Computed values

Formula & Symmetry & Case & Functional & Remark & Result \\
\hline
quartz (silicon dioxide) & P3$_2$21 & point defect $\mathrm{C_{Si}}$, charge -1, spin 1/2, about C1 symmetry, nucleus: O with 2 Si at 1.60 to 1.61 Å, 3.78 Å from the atom with the most spin & DD-PBE0 on HSE06 geometries & this charge is never the stable one & isotropic ¹⁷O hyperfine coupling a -6.58 MHz; axial ¹⁷O hyperfine coupling b (A∥ = a + 2b) -0.58 MHz; quadrupole coupling eQVzz/h of ¹⁷O -5.93 MHz; net spin on the atom (in its Voronoi cell) 0.003 electrons \\
monoclinic HfO2 & P21/c & Y on Hf's site, charge 0, spin 1/2, about C1 symmetry, nucleus: O with 2 Hf at 1.99 to 2.10 Å and 1 Y at 2.16 Å, 2.9 Å from the atom with the most spin & HSE06 & a lower, rearranged state exists & isotropic ¹⁷O hyperfine coupling a -4.99 MHz; axial ¹⁷O hyperfine coupling b (A∥ = a + 2b) -4.53 MHz; quadrupole coupling eQVzz/h of ¹⁷O -0.99 MHz; field-gradient asymmetry η 0.53; net spin on the atom (in its Voronoi cell) 0.025 electrons; net s spin on the atom (in its PAW sphere) 0.001 electrons \\